Task: estimate the RPBE on rescaled rev-vdW-DF2 geometries result for H in place of one Sc atom 0.2 Å below the Al/Sc-terminated Al3Sc(111) surface (H sits at the side of the vacancy, whose formation is included) (remark: the same calculation in rev-vdW-DF2 missed its lab check on pure metals).
Answer: substitution energy (H taken from gaseous ½ H2, Sc returned to solid Sc) 2.26 eV and segregation energy (from the like site 4.9 Å deep, negative if this site is favored) -0.62 eV

Q: What does optB88-vdW//rev-vdW-DF2 give for Al(CH3)2Cp adsorbed on Al/Ni-terminated NiAl(110) (remark: the same calculation in rev-vdW-DF2 missed its lab check)?
A: The formation energy (against Al(CH3)2Cp(g)) is -1.11 eV and the formation energy (against Al(s), CH4(g) and H2(g)) is 5.73 eV.

Q: What does LC-ωPBE-D3(BJ)/SMD//B3LYP-D4 give for the aqueous cleavage of the Si-C bond of Si(OH)3-CH2SiH3 (a cluster model of SiC or SiCO) by acid hydrolysis with H3O⁺ (2 further explicit waters, etchant at 1 mol/L, an alternative to the lowest path found, direct path with no adduct) (remark: this method missed its lab check; probably too high, as the hydronium must stay beside the bond)?
A: The Gibbs energy barrier at 25 °C (largest rise from the reactants or any minimum reached first) is 150.8 kJ/mol.

Q: What does HSE06 give for a carbon substitutional on oxygen in tetragonal tin(II) oxide (remark: a further charge may be stable; a charge may not be stable; this method missed its lab check)?
A: The lowest stable charge is -2 e.

Task: estimate the rev-vdW-DF2 result for H2Se on an otherwise clean W(110) surface (coverage 0.88 per nm², intact) (remark: at best metastable, as a reacted form is lower in r2SCAN+rVV10).
Answer: shortest bond from adsorbate Se to surface W 2.61 Å

Task: estimate the r2SCAN+rVV10//rev-vdW-DF2 result for the dissociation of adsorbed SiF2N(CH3)2 into adsorbed N(CH3)2 and SiF2 on Si-terminated hexagonal MoSi2(10-11) (remark: not checked against measurements).
Answer: reaction energy (each species adsorbed separately) 0.10 eV

Q: What does scalar-relativistic r2SCAN give for an isolated pair of neutral Li and Ba atoms (lowest electronic state found, spin-unrestricted)?
A: The expectation value of S² (0.35 Å apart) is 3.75, the expectation value of S² (0.4 Å apart) is 3.75, the expectation value of S² (0.45 Å apart) is 0.84, the expectation value of S² (0.5 Å apart) is 3.75, the expectation value of S² (0.6 Å apart) is 3.76 and the expectation value of S² (0.7 Å apart) is 3.76.

Q: What does transition-state theory on ωB97M-V//r2SCAN+rVV10 give for the ligand transfer O* + Hacac → O-H* + acac*, which hands acac to a top Ti atom (originally bonded to 5 O) on bare anatase TiO2(101) (1.55 nm² cell) (remark: not checked against measurements; a lower path may exist)?
A: The log10 of the rate constant of crossing the barrier in s⁻¹ (from the adsorbed state, 150 °C) is 8.1, the log10 of the rate constant of crossing the barrier in s⁻¹ (from the adsorbed state, 250 °C) is 9.1 and the log10 of the rate constant of crossing the barrier in s⁻¹ (from the adsorbed state, 350 °C) is 9.7.

Q: What does rev-vdW-DF2 on r2SCAN+rVV10 geometries give for an isolated W atom on suspended defect-free single-layer 2H-MoS2, strained 2% biaxially in tension (remark: the same calculation in r2SCAN+rVV10 missed its lab check)?
A: The energy relative to the free atom (at the transition state for passing through) is -2.77 eV.

Q: What does PBE0-D3(BJ)/SMD//B3LYP-D4 with no outer waters give for the formation of [Ir(NH3)6]³⁺ from [Ir(NH3)5(H2O)]³⁺ and NH3 in water with loss of H2O (remark: the same calculation in ωB97M-V/SMD missed its lab check; the method's mean absolute error on like measurements is 8.8 log units)?
A: The log10 of the binding constant at 25 °C is 12.3.

Q: What does ωB97M-V//ωB97X-D3(BJ) give for the gas-phase dissociative ionization e⁻ + GeMe2F2 → GeMe2F⁺ + F + 2 e⁻ (remark: not checked against measurements)?
A: The thermochemical threshold energy at 0 K is 12.69 eV.

Q: What does HSE06-D3(BJ)//r2SCAN+rVV10 give for the reaction O-H* + Mo(NtBu)2(NMe2)2 → O-Mo(NtBu)(NHtBu)(NMe2)2* (Mo(NtBu)2(NMe2)2 = bis(tert-butylimido)bis(dimethylamido)molybdenum) on a-Al2O3 with an OH site density of 7.2 sites/nm² (2.22 nm² cell) (remark: not checked against measurements; one patch of a glass that a learned potential made; the product is barely a minimum; the slab has a lower form)?
A: The reaction energy (from the separated reactants to the adsorbed products) is -1.71 eV.

Q: What does LAK on r2SCAN geometries give for an O atom (bonded to 2 Ga and 1 Zn at 1.84 to 1.90 Å) in amorphous InGaZnO_x (In/Ga/Zn molar ratio 1/3/6) (defect-free, quenched sample 3) (remark: such values missed their lab check; a learned potential made the glass)?
A: The quadrupole coupling C_Q of ¹⁷O is 5.08 MHz.

Task: estimate the B2GP-PLYP-D3(BJ)//ωB97X-D3(BJ) result for the gas-phase dissociative electron attachment e⁻ + Sn(SiH3)3 → Sn(SiH3)2 + SiH3⁻ (remark: not checked against measurements).
Answer: thermochemical threshold energy at 0 K 0.74 eV

Q: What does r2SCAN-D4/SMD//B3LYP-D4 with no outer waters and a literature proton hydration energy give for the dissociation of protonated C5H9NO2 in water (C5H10NO2⁺ ⇌ C5H9NO2 + H⁺) (ligand, in any protonation state: L-prolinate) (remark: the same calculation in ωB97M-V/SMD missed its lab check; the method's mean absolute error on like measurements is 3.4 log units)?
A: The pKa at 25 °C is 1.7.

Q: What does HISS give for Li on Zr's site in monoclinic ZrO2 in P21/c (net spin 1 μB at charge -2 and 0 μB at charge -3) (remark: one charge is never the lowest (negative U); such values missed their lab check)?
A: The vertical emission energy if radiative (electron capture at charge -2) is 2.53 eV and the vertical photoionization energy (electron release from charge -3) is 5.80 eV.

Q: What does rev-vdW-DF2 give for CH2CNHCH* on Co(0001)?
A: The net Bader charge on the adsorbate is -0.74 e, the work function change on adsorption (one adsorbate per 0.85 nm²) is -0.97 eV and the highest harmonic wavenumber of the adsorbate is 3307 cm-1.

Task: estimate the r2SCAN+rVV10 result for the reaction C6H5S* + H* → PhSH at a full inhibitor layer of benzenethiol (bound by PhSH + OH* → C6H5S* + H2O; 4.2 per nm²) on a-HfO2 with an OH site density of 6.7 sites/nm² (1.19 nm² cell) (remark: one patch of a glass that a learned potential made).
Answer: Bader charge of the reacting Hf atom at the transition state 2.56 e, Bader charge of the reacting O atom at the transition state -1.31 e, Bader charge of the reacting H atom at the transition state 0.38 e and Bader charge of the reacting S atom at the transition state -0.35 e

Q: What does PBEsol give for adsorbed atomic F on the (111) surface of Cu in Fm-3m (unreconstructed, with the B step (close-packed, with a triangular microfacet), on the vicinal (332) surface with terraces 11.7 Å wide, one F per 7.6 Å of step, with F at the step, bonded to 2 Cu of the step's edge) (remark: not checked against measurements)?
A: The energy relative to its best terrace site is -0.32 eV.

Q: What does harmonic transition-state theory on optB88-vdW//rev-vdW-DF2 give for the elementary step MoO2(NH)Cl2* → MoO2(NH)Cl* + Cl* on β-Mo2N(001) (Mo/N termination) (remark: the same calculation in rev-vdW-DF2 missed its lab check on barriers)?
A: The log10 of the forward rate constant in s⁻¹ (200 °C) is 12.0, the log10 of the forward rate constant in s⁻¹ (300 °C) is 12.2 and the log10 of the forward rate constant in s⁻¹ (400 °C) is 12.3.

Q: What does harmonic transition-state theory on r2SCAN+rVV10//rev-vdW-DF2 give for the dissociation of adsorbed Mo(C6H6) into adsorbed Mo and adsorbed C6H6 on the Mo(110) surface at an initial oxygen coverage of 10.7 atoms/nm² (1.12 nm² cell) (remark: the same calculation in rev-vdW-DF2 missed its lab check on clean surfaces' barriers; the layer rearranges into a higher form than its reference, and a lower one may exist; the layer has a lower arrangement that the search missed; only an estimate, as no saddle converged)?
A: The log10 of the backward rate constant in s⁻¹ (300 °C, per site at unit coverages) is 1.2.

Q: What does HSE06 on r2SCAN geometries give for a Ga atom (bonded to 5 O; 2.60 Å from the defect) at interstitial H (charge -1; as a hydroxyl; nearest metals Ga at 2.4 Å, Ga at 2.6 Å, Zn at 2.9 Å, In at 2.9 Å and Zn at 3.0 Å) in amorphous InGaZnO4 (remark: such values missed their lab check; a learned potential made the glass; it may ionize in a larger cell; metals trap two of the electrons, and in HSE06 such forms are almost never as stable as charge +1; includes a lasting rearrangement of the glass)?
A: The quadrupole coupling C_Q of ⁷¹Ga is -20.3 MHz.

Q: What does DD-RSH-CAM give for strontium on a lattice site in cubic diamond (carbon) (remark: this charge state isn't settled)?
A: The distance from the Sr atom to its nearest neighbour, C (charge -1) is 1.96 Å, the displacement of the Sr atom from the lattice site (charge -1) is 0.30 Å, the distance from the Sr atom to its nearest neighbour, C (charge -2) is 2.01 Å and the displacement of the Sr atom from the lattice site (charge -2) is 0.10 Å.

Q: What does PBE0-D3(BJ)//ωB97X-D3(BJ) give for the gas-phase dissociative electron attachment e⁻ + Si(SiMe3)Cl2 → Si(SiMe3)Cl + Cl⁻ (remark: not checked against measurements)?
A: The thermochemical threshold energy at 0 K is 0.40 eV.